Computed values

compound, space group, case, method, remark, result
tetragonal Hf4PdCu, P4/mmm, -, r2SCAN+D3(BJ)-ATM, -, calculated band gap 0.00 eV
monoclinic Ba2Ca2Sn2AsP3, Cm, -, HSE06, -, volume 29.0 Å³/atom
tetragonal iron hemiboride (Fe2B), I4/mcm, "(100) slab, 7.5 Å film", PBEsol, -, mean distance to the nearest neighbour 2.083 Å; distance between the film's outermost nuclei 6.472 Å; shortest distance between two atoms 2.078 Å
orthorhombic Cs2MnSe2, Ibam, "P_Se defect, 1 in 12", r2SCAN50, not the ground state, calculated gap between filled and empty levels 3.740 eV; net spin moment of the cell 29 μB; largest spin moment on one atom 4.605 μB
zinc-blende GaN, F-43m, "Co substituting for Ga, 1 in 16", r²SCAN, "doubtful: the run may have ended in a false, metastable or unconverged electronic or spin state", substitution energy 2.84 eV
Sr2Rh4PdSb3, P-4m2, "neutral Sb vacancy (4-fold site), 30-atom cell", HSE06, -, density of states within about 0.4 eV of the Fermi level 0.486 states/eV per atom
rhombohedral Y4Pd2Ag, R-3m, "In_Pd defect, 1 in 8", PBEsol, -, substitution energy 0.61 eV
LaFeSi2, Cmcm, "(001) surface, 6.0 Å film", HSE12s, -, calculated band gap 0.00 eV